Simulation summary

Task: estimate the LAK on r2SCAN geometries result for a Zn atom (bonded to 4 O; 2.28 Å from the defect) at interstitial H (charge -1; as a hydroxyl; nearest metals Zn at 2.3 Å, Ga at 2.3 Å, In at 2.6 Å, Ga at 2.7 Å and Ga at 3.2 Å) in glassy InGaZnO4 (remark: such values missed their lab check; a learned potential made the glass; it may ionize in a larger cell; metals trap two of the electrons, and in HSE06 such forms are almost never as stable as charge +1; includes a lasting rearrangement of the glass).
Answer: QCC C_Q for Zn-67 -27.5 MHz